crystal, system, functional, shortest Ru–Al bond length between adsorbate and surface [Å], shortest bond from adsorbate Ru to surface Ru [Å], shortest Cl–Al bond length between adsorbate and surface [Å], ruthenium–chlorine bond length in the adsorbate [Å]
"RuCl on the CH3-modified RuAl(100) slab (aluminum termination, initial CH3 surface density 5.6 per nm²)", A = 1.07 nm², rev-vdW-DF2, 2.48, 2.95, 2.31, 2.63